Calculations on a thin (100)-oriented layer of Ta3V2C5 (parent-cubic {211} orientation, thickness of about 9 Å, with replacement of the outermost tantalum by niobium) with r2SCAN yield a calculated bandgap energy of 0.00 eV.
Calculations on V3W [Cmcm] with PBEsol yield a calculated bandgap energy of 0.00 eV.
Calculations on the (0001) surface of MoIr3 [P63/mmc] (6.6 Å film) with r2SCAN yield a calculated bandgap energy of 0.00 eV.
With PBEsol, we obtain for MgZn2Al2(100) surface [No. 139] (5.8 Å thick film) a calculated bandgap energy of 0.00 eV.
Calculations on Hf2Si(100) surface [No. 140] (6.5 Å thick film) with r2SCAN yield a calculated bandgap energy of 0.00 eV.
Calculations on a thin (101)-oriented layer of HfPt2 (film thickness ca. 13 Å, Miller indices {301} in the underlying tetragonal lattice, Cu substitution at the outermost Pt positions) with HSE06 yield a calculated bandgap energy of 0.00 eV.
With HISS, we obtain for Zn3Ga5 [No. 166] a calculated bandgap energy of 0.00 eV.
Calculations on the (100) surface of α-cristobalite GeO2 [P41212] (12.5 Å film) with HSE06 yield a calculated bandgap energy of 5.11 eV. In experiments on bulk GeO2 (rutile, P42/mnm), the optical gap is 5.35 eV (direct-allowed transition).
With r2SCAN, we obtain for a (110) film of Hf2Pt2GaBi (about 9 Å thick, with P for the outermost Bi) a calculated bandgap energy of 0.00 eV.
Calculations on SnHgS2(11-20) surface [No. 166] (5.4 Å thick film) with HSE06 yield a calculated bandgap energy of 1.53 eV.
Calculations on the (110) surface of ScZrRuAg [P4mm] (6.7 Å film) with HSE06 yield a calculated bandgap energy of 0.00 eV.
Calculations on a thin (001)-oriented layer of Ir2RhAl8 (slab thickness of about 11 Å, indexed in the ordered cell, Al atoms nearest the surface replaced with Ga) with PBEsol yield a calculated bandgap energy of 0.00 eV.
Calculations on Sr4SbBr5(010) surface [No. 12] (4.6 Å thick film) with HSE06 yield a calculated bandgap energy of 2.17 eV.
Calculations on CsAcTe2(11-20) surface [No. 166] (7.2 Å thick film) with HSE06 yield a calculated bandgap energy of 2.01 eV.
With PBEsol, we obtain for PdPt5AlIn [Immm] a calculated bandgap energy of 0.00 eV.
Calculations on the (110) surface of Zr2NbBi [P4/mmm] (12.9 Å film) with r2SCAN yield a calculated bandgap energy of 0.00 eV.